First-principles data

Task: estimate the HSE06 result for rhombohedral CrLaO3.
Answer: electronic permittivity 4.95, refractive index 2.23, birefringence 0.043, reflectance below the gap 0.144 and electronic polarisability 7.98 Å³ per formula unit